First-principles data

amorphous In-Zn oxide (In:Zn = 1:2), Zn atom (bonded to 3 O and 1 H; to 4 O without the defect; 1.88 Å from the defect) at interstitial H (charge -1; as H on metal; nearest metals Zn at 1.6 Å, Zn at 1.9 Å, In at 2.2 Å, Zn at 3.0 Å and In at 3.4 Å) by LAK on r²SCAN geometries (remark: such values missed their lab check; a learned potential made the glass; usually not the lowest form at this charge) -> ⁶⁷Zn NQCC (C_Q) 30.8 MHz
amorphous Ga-Zn oxide (Ga:Zn = 1:5), Zn atom (bonded to 3 O; 3.77 Å from the defect) at an O vacancy (charge +2; the missing O was bonded to 4 Zn; nearest metals Zn at 2.1 Å, Zn at 2.4 Å, Zn at 2.6 Å, Zn at 3.0 Å and Ga at 3.2 Å) by r2SCAN meta-GGA (remark: such values missed their lab check; a learned potential made the glass; includes a lasting rearrangement of the glass) -> ⁶⁷Zn NQCC (C_Q) 54.2 MHz, asymmetry parameter of the nuclear quadrupole interaction 0.15
amorphous Ga-Zn mixed oxide with a molar Ga-to-Zn ratio of 1:1, Zn atom (bonded to 4 O at 1.91 to 2.08 Å), defect-free quenched configuration #4 by LAK on r²SCAN geometries (remark: such values missed their lab check; a learned potential made the glass) -> ⁶⁷Zn NQCC (C_Q) 23.0 MHz
amorphous Ga-Zn mixed oxide with a molar Ga-to-Zn ratio of 1:2, Zn atom (bonded to 3 O; 3.67 Å from the defect) at an O vacancy holding one H (charge +1; as H on metal; the missing O was bonded to 3 Ga; nearest metals Ga at 1.8 Å, Ga at 1.9 Å, Ga at 2.5 Å, Zn at 3.4 Å and Zn at 3.6 Å) by HSE06 on r²SCAN geometries (remark: such values missed their lab check; a learned potential made the glass; includes a lasting rearrangement of the glass) -> ⁶⁷Zn NQCC (C_Q) 49.5 MHz